DFT results

Q: What does PBE+D3(BJ) give for Au2CuSn3 [P-3m1]?
A: The DOS within ~0.4 eV of EF is 0.343 states/eV per atom.